Computed values

NdCuIn3 (space group I4mm)
functional: MACE-MPA-0 (machine-learned potential)
remark: without LO-TO splitting
highest zone-center phonon: 217 cm⁻¹

Fe5PtCoNi3 (space group P4mm)
functional: PBEsol
formation energy: -0.03 eV per atom

MnNi2 (space group P21/m), uniaxial strain ∥ [100]: -3%
functional: PBEsol+DMFT
calculated band gap: 0.00 eV

Pt7In3 (space group C2/m)
functional: PET-OMat-S (machine-learned potential)
volume: 16.9 Å³ per atom